First-principles data

Crystal & Case & Theory & Remark & ⁸⁹Y Fermi contact coupling a$_{iso}$ [MHz] & A$_{dip}$(⁸⁹Y) (A∥ = A$_{iso}$ + 2A_dip) [MHz] \\
\hline
bixbyite Y$_{2}$O$_{3}$ & yttrium vacancy, charge 0, spin 1/2, on the Y site with 6 O at a mean 2.28 Å, about C2 symmetry, nucleus: Y with 6 O at 2.19 to 2.61 Å, 2.61 Å from the atom with the most spin, mean of 2 alike & r2SCAN on HSE06 geometries & the isotropic part lacks core polarization & 1.91 & -0.17 \\